{"compound": "BaPb₃Ca₄Te₈", "space_group": "I4/mmm, No. 139", "method": "DFT (PBEsol)", "ΔH_mix relative to BaCaTe₂ (P4/mmm) and PbCaTe₂ (P4/mmm) [meV per atom]": 6.059}